Calculated properties

PET-OMat-S (machine-learned potential) gives the neutral B interstitial (B<sub>i</sub>) in P2 Ru2 Sr1 [No. 139] (25 atoms per supercell, pure elements as reference) a formation energy of 1.21 eV.

SOGGA gives Sn replacing In (Sn<sub>In</sub>) (site 4 of 4) in ordered InSe<sub>0.75</sub>S<sub>0.25</sub> [No. 25] (1-in-16 replacement) (remark: doubtful: the moment doesn't fit the electron count, so bands are partly filled on this k-mesh) a net spin magnetisation per cell of 0.556 μB and a largest atomic spin magnetic moment of 0.090 μB.

DFT (r2SCAN) gives N replacing Se (N<sub>Se</sub>) in Ba2 O2 Se1 Te1 Zn2 [No. 156] (1-in-4 replacement) a mean distance between the dopant and its 3 nearest neighbours of 1.960 angstrom and a volumetric strain based on volume per atom of -1.175 %.

DFT (PBEsol) gives Cd1 Hf3 Mg2 N6 [No. 157] a hole eff. mass (directional harmonic avg.) of 0.497 m_0 and a ΔH<sub>mix</sub> relative to MgHfN<sub>2</sub> (P3m1) and CdHfN<sub>2</sub> (P3m1) of -4.242 meV per atom.

DFT (PBEsol) gives Cr1 Li2 Na1 O4 [No. 121] a shear sound speed (polycrystalline) of 2.949 km/s and a θ<sub>D</sub>^el of 439.8 K.

DFT (LDA) predicts that Hf replacing Au (Hf<sub>Au</sub>) in β-Ti<sub>3</sub>Au [No. 223] (1-in-8 replacement) has a mean density of states in a window of roughly ±0.4 eV centred on E<sub>F</sub> of 1.274 states/eV per atom.

hybrid DFT (HSE06) predicts that Rb4Cu3AuO8 [Cm] has a mean nearest-neighbour (NN) distance of copper for a coordination number of 4 of 1.821 angstrom and a mean nearest-neighbour (NN) distance of gold for a coordination number of 4 of 1.991 angstrom.

DFT (PBEsol) gives the (100) B2 C1 Y1 surface [No. 55] (t<sub>film</sub> = 10.0 Å) an electron work function of 3.09 eV.

rVV10 predicts that PbGe3Se4 [Pm] has a density of 5.623 g/cc, a mean nearest-neighbour distance of 2.637 angstrom, a cell parameter a of 6.870 angstrom, a b-axis lattice constant of 3.953 angstrom, a unit-cell parameter c of 8.376 angstrom and a ∠(a, c) of the conventional cell of 105.9 °.

DFT (PBEsol) predicts that the (001) surface of Hf5NbRu6 [Immm] (6.8 Å film) has an electron work function of 4.43 eV.

hybrid DFT (HSE06) predicts that the neutral H interstitial (H<sub>i</sub>) in Ge2 Hf1 O8 Ti1 [No. 44] (calculated in a cell of 24 atoms) has a calculated largest gap near E<sub>F</sub> of 2.641 eV, a calculated energy gap between occupied and unoccupied states of 0.276 eV, a net spin magnetisation per cell of 1 μB and a largest atomic spin magnetic moment of 0.844 μB.

N12 predicts that Cd replacing In (Cd<sub>In</sub>) in In1 Mg5 Zn2 [No. 69] (1-in-4 replacement) (remark: doubtful: it includes the strain energy of another functional's geometry) has a substitution energy E<sub>sub</sub> of 0.03 eV.